Computed values

Formula & Symmetry & Method & Computed smallest vertical QP gap minus fundamental QP gap (G₀W₀ without e–h interaction) [eV] \\
\hline
Rb$_7$NbAs$_4$ & Pmn2$_1$ & G0W0@r²SCAN & 0.09 \\
fluorophenol (C$_6$H$_5$OF) & P2$_1$ & G0W0@r²SCAN & 0.00 \\
SrZn$_2$N$_2$ & P$\bar{3}$m1 & G0W0@r²SCAN & 0.00 \\
Mg$_2$ZnTe$_3$ & Cc & G0W0@r²SCAN & 0.00 \\